Calculated properties

Within DFT (r2SCAN), an O atom (bonded to 2 Ga and 2 Zn; to 2 Ga and 1 Zn without the defect; 2.51 Å from the defect) at an O vacancy holding one H (charge -1; as H on metal; the missing O was bonded to 1 In, 1 Ga and 1 Zn; nearest metals In at 1.5 Å, Ga at 1.7 Å, Zn at 1.9 Å, Zn at 3.4 Å and Zn at 3.4 Å) in amorphous InGaZnO4 of low density (5.24 g/cm³) (remark: not checked against measurements; a learned potential made the glass; metals trap two of the electrons, and in HSE06 such forms are almost never as stable as charge +1; without the cell's charged background, about 0.2 eV higher per unit of positive charge; with the core hole its sign may differ) is found to have an initial-state ΔBE(O 1s) vs. the O mean in the defect-free film of 0.40 eV and an initial-state O 1s core-level shift (CLS) from the same atom's binding energy in the pristine structure of -0.02 eV.